With LDA, we obtain for rhombohedral LaGaO<sub>3</sub> (+0.75% [0001] uniaxial strain) a m<sub>e</sub>* of 0.47 mₑ.
With PBEsol, we obtain for BaSrHfSnO<sub>6</sub> (space group P4<sub>2</sub>/mmc, no. 131) (-4.5% isotropic strain within the (001) plane) a m<sub>e</sub>* of 0.38 mₑ.
With PBEsol+D3(BJ), we obtain for MgZn<sub>2</sub>Se<sub>3</sub> (space group P3m1, no. 156) a m<sub>e</sub>* of 0.11 mₑ.
With PBE, we obtain for Cu<sub>2</sub>ZnHfS<sub>4</sub> (space group I-4, no. 82) (-1% [110] uniaxial strain) a m<sub>e</sub>* of 0.56 mₑ.
With PBEsol, we obtain for Pb2ZrSiO6 (space group P4mm) a m<sub>e</sub>* of 0.25 mₑ.
With LDA, we obtain for ordered Cd<sub>0.5</sub>Zn<sub>0.5</sub>SnO<sub>3</sub> (space group R3, no. 146) ((0001)-plane biaxial strain: -2.4%, cell clamped out of plane) a m<sub>e</sub>* of 0.18 mₑ.
Calculations on ScGaGeSiO<sub>7</sub> (space group P1, no. 1) (-2% isotropic strain within the (001) plane) with r2SCAN+D3(BJ)-ATM yield a m<sub>e</sub>* of 0.49 mₑ.
Calculations on ordered YGaAl<sub>0.5</sub>In<sub>0.5</sub>N<sub>3</sub> (space group P1, no. 1) with r2SCAN yield a m<sub>e</sub>* of 0.36 mₑ.
With rev-vdW-DF2, we obtain for Mg<sub>2</sub>Pb<sub>3</sub>S<sub>4</sub>Se (space group Imm2, no. 44) a m<sub>e</sub>* of 0.28 mₑ.
With PBE, we obtain for Mg<sub>2</sub>TiSiO<sub>6</sub> (space group R3, no. 146) a m<sub>e</sub>* of 2.13 mₑ.
With GFN1-xTB (tight binding), we obtain for PbGeSi<sub>4</sub>N<sub>8</sub> (space group Pm, no. 6) a m<sub>e</sub>* of 1.56 mₑ.
With RPBE, we obtain for ordered BaHf<sub>0.5</sub>Zr<sub>0.5</sub>O<sub>3</sub> (space group Fm-3m, no. 225) a m<sub>e</sub>* of 0.49 mₑ.
Calculations on Na<sub>3</sub>CuBr<sub>4</sub> (space group P-43m, no. 215) with r2SCAN yield a m<sub>e</sub>* of 0.36 mₑ.
With revPBE, we obtain for RbGaF<sub>4</sub> (space group I-4m2, no. 119) a m<sub>e</sub>* of 0.72 mₑ.
Calculations on moissanite-6H (SiC) with GLLB-SC (remark: doubtful: the k-points may have missed a band edge, or a crossing of bands) yield a m<sub>e</sub>* of 0.60 mₑ. Experimentally, SiC (P63mc) has an electron mass of 0.69 m_e (6H).
With r2SCAN, we obtain for TlO<sub>4</sub>Cl (space group F-43m, no. 216) (+2.25% isotropic strain within the (110) plane) a m<sub>e</sub>* of 0.81 mₑ.
Calculations on ordered InCl<sub>0.75</sub>Br<sub>0.25</sub> (space group P4/mmm, no. 123) (pressure: 3 GPa) with optB88-vdW (remark: doubtful) yield a m<sub>e</sub>* of 0.15 mₑ.
Calculations on Al2SeS (space group P-6m2) with r2SCAN+D3(BJ) yield a m<sub>e</sub>* of 0.83 mₑ.
Calculations on HfSSe (space group R3m, no. 160) (+2% [1-100] uniaxial strain) with PBE yield a m<sub>e</sub>* of 0.27 mₑ.
With PBE+D3(BJ), we obtain for MoSSe (space group P-6m2) (-2.25% biaxial strain in the (0001) plane) a m<sub>e</sub>* of 0.47 mₑ.
With PBE, we obtain for SrPbSn<sub>2</sub>O<sub>6</sub> (space group P4/mmm, no. 123) a m<sub>e</sub>* of 0.18 mₑ.
Calculations on Sr<sub>3</sub>Zr<sub>2</sub>HfO<sub>9</sub> (space group P4/mmm, no. 123) with r2SCAN yield a m<sub>e</sub>* of 0.52 mₑ.
With mBJ, we obtain for SrPbZr<sub>2</sub>O<sub>6</sub> (space group I-42m, no. 121) (+3% isotropic strain within the (001) plane) (remark: doubtful) a m<sub>e</sub>* of 0.77 mₑ.
With r2SCAN, we obtain for Sr<sub>3</sub>PCl<sub>3</sub> (space group Pm-3m, no. 221) a m<sub>e</sub>* of 0.43 mₑ.
Calculations on InAlO<sub>3</sub> (space group R32, no. 155) with LDA yield a m<sub>e</sub>* of 0.28 mₑ.
Calculations on ordered Ga<sub>0.75</sub>Al<sub>0.25</sub>N (space group Cm, no. 8) (-3% [001] uniaxial strain) with PBEsol yield a m<sub>e</sub>* of 0.21 mₑ.
With PBEsol, we obtain for ordered Ga<sub>0.5</sub>Al<sub>0.5</sub>As (space group Cm, no. 8) a m<sub>e</sub>* of 0.07 mₑ.
Calculations on InScO<sub>3</sub> (space group R3c, no. 161) (pressure: 10 GPa) with PBEsol yield a m<sub>e</sub>* of 0.40 mₑ.
Calculations on ordered Al<sub>0.625</sub>In<sub>0.125</sub>Ga<sub>0.25</sub>Sb<sub>0.25</sub>As<sub>0.75</sub> (space group Pm, no. 6) with RPBE yield a m<sub>e</sub>* of 0.08 mₑ.
Calculations on GeC2O6 (space group C222) with PBE+U yield a m<sub>e</sub>* of 0.74 mₑ.
With r2SCAN+rVV10, we obtain for PbZrO<sub>3</sub> (space group P4mm, no. 99) ((001)-plane biaxial strain: +2%, cell clamped out of plane) a m<sub>e</sub>* of 0.35 mₑ.
With PBE, we obtain for Sr<sub>2</sub>CaTi<sub>2</sub>O<sub>7</sub> (space group I4mm, no. 107) (+0.75% isotropic strain within the (100) plane) a m<sub>e</sub>* of 0.62 mₑ.